DFT results

the reaction CH3CH2OH* + F* → CH3CH2O* + HF* on the Rh(111) surface was studied in RPBE//rev-vdW-DF2 (remark: a lower minimum lies just before the saddle; the top lies below the separated reactants or products), where its Ea relative to separately adsorbed reactants equals -0.05 eV.

Within RPBE//rev-vdW-DF2, the reaction MoO2F2* + B* → MoO2F* + BF* on Mo(110) precovered with 23.2 B per nm² (1.12 nm² cell) is found to have an Ea relative to separately adsorbed reactants of 0.77 eV.

the reaction C2H2* + O* → CHC* + OH* on Ru(10-15) was studied in optB88-vdW//rev-vdW-DF2 (remark: the same calculation in rev-vdW-DF2 missed its lab check), where its Ea relative to separately adsorbed reactants equals 1.58 eV.